Computed values

Q: What does r2SCAN+rVV10 give for Ca-Hf co-doped h-BN-like GaN (8.33% Ca, 8.33% Hf of cation sites), constrained to be planar (film constrained in plane to the (0001) net of the wurtzite phase, equibiaxial strain +2%, alloy modeled by one Ga40Ca4Hf4N48 SQS) (remark: not checked against measurements)?
A: The energy referenced to the wurtzite film is 345.9 meV per formula unit.